Si vacancy decorated with 3 H atoms near the interface of HfSiO4 on Si(001), 3.1 Å below the upper HfSiO4/Si(001) interface (interface 1), in the Si
functional: HSE06
remark: one site in one model; this method missed its lab check
E(+1/0) − EV, with EV of Si: 0.26 eV
E(0/-1) − EV, with EV of Si: 0.95 eV

interstitial H near the Si(001)/SiO2 interface, 2.7 Å from interface 1 in a-SiO2, bonded to 1 O for q = +1 and to 1 Si for q = -1
functional: HSE06
remark: one site in one model; its depth differs with its charge; this method missed its lab check
E(+1/-1) − EV, with EV of Si: 1.02 eV
trap depth below the Si conduction band, +1/-1 transition: 0.11 eV
+1/-1 trap level above the valence band edge of amorphous SiO2: 4.66 eV
EC − Et (+1/-1, a-SiO2): 2.81 eV